First-principles data

(110)-oriented Fe3NiB2 surface in Fmm2, film 7.2 angstroms in thickness by PBE -> net magnetic moment 1.08 μB/atom
(010)-oriented SrCuFeO3 surface in Amm2, film 7.9 angstroms in thickness by PBEsol -> net magnetic moment 0.67 μB/atom
CoCl2, sheet by optB86b-vdW -> net magnetic moment 1.00 μB/atom
NbFeZn2 in P4/mmm, (110) surface, 5.8 Å film by PBEsol -> net magnetic moment 0.60 μB/atom
VAu4 in I4/m by PBEsol -> net magnetic moment 0.36 μB/atom; vs experimental value: saturation moment per atom = 0.2 μB (approximate, one of several experimental values)
LaCo2Ni2Zn in Ama2 by SCAN -> net magnetic moment 0.50 μB/atom
(101)-oriented RbFe2Bi2 surface in I4/mmm, film 3.5 angstroms in thickness by PBE -> net magnetic moment 1.05 μB/atom
ScCrFeCoO6 in R3 by PBEsol+U -> net magnetic moment 1.20 μB/atom
(100)-oriented Fe2Co4Ni surface in C2/m, film 5.0 angstroms in thickness by PBEsol -> net magnetic moment 1.85 μB/atom
(10-10)-oriented Ru3Co2NiAl6 surface in P-3m1, film 3.6 angstroms in thickness by PBEsol -> net magnetic moment 0.25 μB/atom
TiRuO4 in Cmmm by rVV10 -> net magnetic moment 0.23 μB/atom
(111)-oriented L12-ordered Fe3Pt surface, film 6.4 angstroms in thickness by PBE -> net magnetic moment 2.27 μB/atom